First-principles data

* Ca2Cr3O8 (space group C2/m), (110) surface, 5.1 Å film: DFT (PBEsol) net magnetic moment 0.46 μB/atom
* Nb3Au (space group Pm-3n), W substituting for Nb, 1 in 24: GAM density of states within about 0.4 eV of the Fermi level 1.231 states/eV per atom
* tetragonal RhLa4 (space group I41/amd): MVS density of states within about 0.4 eV of the Fermi level 1.153 states/eV per atom
* orthorhombic Au2La (space group Imma), (110)-oriented surface, t_film = 7.8 Å: DFT (PBEsol) work function 3.48 eV
* hexagonal RhBa3C3N3 (space group P63/m), Al substituting for C (AlC), 1 out of 12: DFT (r2SCAN) largest spin moment on one atom 0.031 μB
* tetragonal Ga2IrV4Zr (space group I4/mmm): HSEsol calculated band gap 0.00 eV
* Au2Ag2In (space group R3m), neutral Ag vacancy (next to 9 Ag and 3 In), 35-atom cell, from the pure elements: MACE-MPA-0 (machine-learned potential) formation energy 0.55 eV
* monoclinic ordered Hf0.875Ti0.125C (space group C2/m): DFT (r2SCAN) density of states within about 0.4 eV of the Fermi level 0.129 states/eV per atom
* monoclinic Nb2LuLaO8 (space group P2), F substituting for O (FO) (site 1 of 4), 1 out of 16: hybrid DFT (HSE06) (remark: doubtful: the cells may differ in a second way, such as a distortion that only some of them made, so their differences needn't come from the stated change) mean distance from the doped site to its nearest neighbour 2.134 Å, change in volume per atom 1.295 %
* MoW2S4Te2, neutral Mo on the Te site (MoTe) (next to 1 Mo and 2 W) in a sheet, 27-site supercell: DFT (PBEsol) net spin moment of the cell 2 μB, largest spin moment on one atom 1.453 μB
* monoclinic Ti3Si5C8 (space group Pm), N substituting for C (NC) (site 3 of 8), 1 out of 16: DFT (PBEsol) substitution energy -2.31 eV
* Al2C (space group P-3m1), Pb substituting for Al, 1 in 18: vdW-DF3-opt2 density of states within about 0.4 eV of the Fermi level 0.146 states/eV per atom